{"formula": "trigonal TiPtS4", "sg": "P-3m1", "case": "neutral S on the Pt site, 36-atom cell, from the pure elements", "xc": "rVV10", "formation energy [eV]": 2.13}
{"formula": "Hf5ZrC6", "sg": "P-3m1", "case": "neutral C vacancy (site 1 of 3), 36-atom cell, from the pure elements", "xc": "HSE", "remark": "doubtful: it includes the strain energy of another functional's geometry", "formation energy [eV]": 0.81}
{"formula": "monoclinic KTlTeSe4", "sg": "Cm", "case": "neutral Te on the Se site (site 2 of 2), 28-atom cell, from the pure elements", "xc": "HSE", "remark": "doubtful: it includes the strain energy of another functional's geometry", "formation energy [eV]": 0.17}
{"formula": "tetragonal MgLa2CoC", "sg": "P4/mmm", "case": "neutral missing La atom, 30-atom cell, from the pure elements", "xc": "GGA-PBEsol", "formation energy [eV]": 1.22}
{"formula": "tetragonal Ca2Pd3AgSb4", "sg": "P-4m2", "case": "neutral Ca on the Pd site (5-fold site), 30-atom cell, from the pure elements", "xc": "GGA-PBEsol", "formation energy [eV]": 1.32}
{"formula": "orthorhombic Mg14NiSn", "sg": "Amm2", "case": "neutral missing Mg atom (site 1 of 7), 32-atom cell, from the pure elements", "xc": "TM", "remark": "doubtful: it includes the strain energy of another functional's geometry", "formation energy [eV]": 1.01}
{"formula": "cubic TaRu3B", "sg": "Pm-3m", "case": "neutral Ta self-interstitial, 40-atom cell, from the pure elements", "xc": "r²SCAN", "remark": "doubtful", "formation energy [eV]": 4.85}
{"formula": "triclinic Nb4W3", "sg": "P1", "case": "neutral missing W atom (next to 9 Nb and 5 W), 35-atom cell, W-rich", "xc": "HSE", "remark": "doubtful: it includes the strain energy of another functional's geometry", "formation energy [eV]": 3.68}
{"formula": "monoclinic Ga6AlP3As4", "sg": "Cm", "case": "neutral missing As atom (site 1 of 4), 42-atom cell, from the pure elements", "xc": "PET-OMat-S (machine-learned potential)", "formation energy [eV]": 2.80}
{"formula": "tetragonal ordered Hf0.2Ti0.8C", "sg": "I4/m", "case": "neutral missing Hf atom, 40-atom cell, from the pure elements", "xc": "HSE", "remark": "doubtful: it includes the strain energy of another functional's geometry", "formation energy [eV]": 10.05}
{"formula": "monoclinic In4BSb5", "sg": "Cm", "case": "neutral missing Sb atom (next to 1 B), 30-atom cell, from the pure elements", "xc": "DFT-LDA", "remark": "doubtful: it includes the strain energy of another functional's geometry", "formation energy [eV]": 2.31}
{"formula": "monoclinic Ge4Bi3InTe10", "sg": "Pm", "case": "neutral missing Bi atom (site 3 of 3), 36-atom cell, from the pure elements", "xc": "DFT-LDA", "remark": "doubtful: it includes the strain energy of another functional's geometry", "formation energy [eV]": 1.17}
{"formula": "tetragonal ordered Sn0.25Si0.25Ge0.5", "sg": "P-4m2", "case": "neutral Sn on the Si site, 32-atom cell, from the pure elements", "xc": "HSE", "remark": "doubtful: it includes the strain energy of another functional's geometry", "formation energy [eV]": -0.01}
{"formula": "trigonal Ti6In2N", "sg": "P-3m1", "case": "neutral missing In atom, 27-atom cell, from the pure elements", "xc": "MACE-MPA-0 (machine-learned potential)", "formation energy [eV]": 3.23}
{"formula": "orthorhombic BaCaSn2O6", "sg": "Pmn21", "case": "neutral Ca on the Ba site, 40-atom cell, from the pure elements", "xc": "MACE-MPA-0 (machine-learned potential)", "formation energy [eV]": -0.26}
{"formula": "ScPS4", "case": "neutral S vacancy (site 4 of 4) in a sheet, 36-atom cell, from the pure elements", "xc": "r²SCAN", "formation energy [eV]": 1.60}
{"formula": "orthorhombic Cs2Mn3Se4", "sg": "Ibam", "case": "neutral missing Se atom, 36-atom cell, from the pure elements", "xc": "r²SCAN", "remark": "not the ground state", "formation energy [eV]": 3.88}
{"formula": "trigonal LaGaGe", "sg": "P3m1", "case": "neutral missing Ge atom, 24-atom cell, from the pure elements", "xc": "r²SCAN", "formation energy [eV]": 1.87}
{"formula": "PbCdZn6Se8", "sg": "P-42m", "case": "neutral Li interstitial, 32-atom cell, from the pure elements", "xc": "r2SCAN+SOC", "remark": "doubtful: it includes the strain energy of another functional's geometry", "formation energy [eV]": 0.11}
{"formula": "ScTiPd2", "sg": "P4/mmm", "case": "neutral Sc-on-Pd antisite, 32-atom cell, from the pure elements", "xc": "vdW-DF3-opt2", "remark": "doubtful: it includes the strain energy of another functional's geometry", "formation energy [eV]": 1.81}
{"formula": "monoclinic Si7C3Ge4", "sg": "Cm", "case": "neutral missing Si atom (site 7 of 7), 42-atom cell, from the pure elements", "xc": "HSE", "remark": "doubtful: it includes the strain energy of another functional's geometry", "formation energy [eV]": 1.97}
{"formula": "trigonal Ta3Cr8Ga", "sg": "P3m1", "case": "neutral missing Cr atom (site 1 of 4), 36-atom cell, from the pure elements", "xc": "r²SCAN", "formation energy [eV]": 2.92}
{"formula": "trigonal RbGeSbBr6", "sg": "P312", "case": "neutral missing Br atom, 27-atom cell, from the pure elements", "xc": "GGA-PBEsol", "formation energy [eV]": 2.19}
{"formula": "tetragonal Ta4Ni5Sn5", "sg": "I-4", "case": "neutral Ar in an interstitial position, 28-atom cell, from the pure elements", "xc": "r2SCAN+rVV10+SOC", "remark": "doubtful: it includes the strain energy of another functional's geometry", "formation energy [eV]": 3.93}